Computed values

- L12 ScPt3 (Pm-3m), neutral Sc vacancy: r2SCAN with the RPA's correction V_Sc formation energy (RPA-corrected) 5.75 eV